DFT results

model 4 of SiO2 on polar 4H-SiC surfaces, C atom (bonded to 1 O at 1.40 Å and 3 C at 1.63 to 1.67 Å; bonded to the added O; 0.9 Å into the 4H-SiC from the interface at the Si face (0001) of 4H-SiC) at a regular C-C bond with added O (charge 0; 0.5 Å into the 4H-SiC from the interface at the Si face (0001) of 4H-SiC) in a stack
functional: PBEsol ΔSCF on HSE06 geometries
remark: atoms' shifts narrowly missed their lab check; one small model of the interface; a bond of the stack has broken; the named bond stays whole, and another breaks
ΔE_B(C 1s) relative to the same atom in the defect-free system: 1.45 eV
C 1s binding-energy shift excluding final-state screening, vs. the same atom with no defect: 1.49 eV
final-state term of ΔE_B(C 1s) relative to the same atom in the defect-free model: -0.04 eV

AlN(0001) with 3/4 ML of F (1 ML = one per top-layer Al atom), C atom (bonded to 3 H and Si; one of 2 alike) of intact adsorbed SiMe3(NMe2), θ = 1.00 nm⁻²
functional: HSE06 ΔSCF on r²SCAN+rVV10 geometries
remark: not checked against measurements; the slab has an unscreened polarization field; a bond of the surface opens
shift in carbon 1s binding energy from its value for C bonded to 3 H and one Si in N,N-dimethyltrimethylsilylamine vapour: 0.03 eV